First-principles data

1. ScAlCr₂S₆ (space group R3, #146): r²SCAN 11 component of the elastic stiffness tensor in Voigt notation 163 GPa, 12 component of the elastic stiffness tensor in Voigt notation 63.0 GPa, 13 component of the elastic stiffness tensor in Voigt notation 68.5 GPa, 33 component of the elastic stiffness tensor in Voigt notation 158 GPa, 44 component of the elastic stiffness tensor in Voigt notation 64.3 GPa, 14 component of the elastic stiffness tensor in Voigt notation -9.9 GPa
2. TlIn₂PaSe₄ (space group P2/m, #10): r2SCAN+rVV10 Tl 6s PDOS at EF (states/eV/Tl atom) 0.042, Tl 6p PDOS at EF (states/eV/Tl atom) 0.14, In 5s PDOS at EF (states/eV/In atom) 0.43, In 5p PDOS at EF (states/eV/In atom) 0.018, Pa 6d PDOS at EF (states/eV/Pa atom) 0.47, Pa 5f PDOS at EF (states/eV/Pa atom) 0.84
3. Sm₂Cr₂Fe₁₅ (space group R-3m, #166): r²SCAN V/N 14 Å^3/atom
4. CsAg3Cd4F12 (space group Im-3): r²SCAN V/N 16 Å^3/atom